DFT results

amorphous In-Ga oxide (In:Ga = 1:1), O atom (bonded to 2 In and 1 Ga; 2.99 Å from the defect) at an O vacancy (charge +2; the missing O was bonded to 1 In and 2 Ga; nearest metals Ga at 1.7 Å, Ga at 1.8 Å, In at 2.1 Å, Ga at 3.0 Å and Ga at 3.2 Å) by LAK on r2SCAN geometries (remark: such values missed their lab check; a learned potential made the glass) => C_Q(¹⁷O) 4.79 MHz
amorphous InGaZnO4 of low density (5.24 g/cm³), O atom (neighbours Zn at 1.84 Å (which has 4 O), In at 2.09 Å (5 O), In at 2.14 Å (5 O); 2.79 Å from the defect) at an O vacancy (charge +2; the missing O was bonded to 1 Ga and 3 Zn; nearest metals Zn at 1.8 Å, Ga at 2.0 Å, Zn at 2.8 Å, Zn at 2.8 Å and In at 3.5 Å) by r2SCAN (remark: such values missed their lab check; a learned potential made the glass; includes a lasting rearrangement of the glass) => C_Q(¹⁷O) -2.69 MHz, electric-field-gradient (EFG) asymmetry η 0.57
amorphous 4:1:1 indium-gallium-zinc oxide, O atom (bonded to 3 In and 1 Zn; 3.83 Å from the defect) at interstitial H (charge -1; as H on metal; nearest metals In at 1.7 Å, In at 2.1 Å, In at 3.1 Å, Ga at 3.2 Å and Ga at 3.4 Å) by LAK on r2SCAN geometries (remark: such values missed their lab check; a learned potential made the glass; usually not the lowest form at this charge) => C_Q(¹⁷O) 4.65 MHz
amorphous indium-gallium oxide (2:1 In:Ga), O atom (bonded to 2 In and 1 Ga at 1.89 to 2.16 Å), defect-free, quenched sample 2 by HSE06 on r2SCAN geometries (remark: such values missed their lab check; a learned potential made the glass) => C_Q(¹⁷O) 5.16 MHz
amorphous 2:1:1 indium-gallium-zinc oxide, O atom (neighbours Ga at 1.86 Å (which has 4 O), Ga at 1.90 Å (4 O), In at 2.26 Å (6 O); 2.5 Å from the defect) at interstitial H (charge -1; as H on metal; nearest metals Ga at 1.7 Å, Ga at 1.7 Å, Ga at 2.8 Å, Ga at 3.1 Å and Zn at 3.3 Å) by LAK on r2SCAN geometries (remark: such values missed their lab check; a learned potential made the glass; usually not the lowest form at this charge) => C_Q(¹⁷O) 4.40 MHz, electric-field-gradient (EFG) asymmetry η 0.32
amorphous 3:1:1 indium-gallium-zinc oxide, O atom (bonded to 2 In and 1 Zn; 3.79 Å from the defect) at an O vacancy (charge +2; the missing O was bonded to 2 In and 1 Zn; nearest metals In at 2.6 Å, In at 2.6 Å, Zn at 2.9 Å, Ga at 3.1 Å and In at 3.5 Å) by HSE06 on r2SCAN geometries (remark: such values missed their lab check; a learned potential made the glass; includes a lasting rearrangement of the glass) => C_Q(¹⁷O) 4.85 MHz
amorphous indium-zinc oxide (1:1 In:Zn), O atom (bonded to 2 In and 3 Zn at 1.97 to 2.37 Å), defect-free, quenched sample 4 by r2SCAN with semicore states (remark: such values missed their lab check; a learned potential made the glass) => C_Q(¹⁷O) -1.65 MHz
amorphous 1:3:6 indium-gallium-zinc oxide, O atom (bonded to 1 In and 2 Zn; 3.23 Å from the defect) at an O vacancy (charge 0; the missing O was bonded to 2 Ga and 1 Zn; nearest metals Ga at 1.3 Å, Ga at 1.3 Å, Zn at 3.0 Å, Zn at 3.0 Å and Zn at 3.5 Å) by LAK on r2SCAN geometries (remark: such values missed their lab check; a learned potential made the glass; includes a lasting rearrangement of the glass) => C_Q(¹⁷O) 4.50 MHz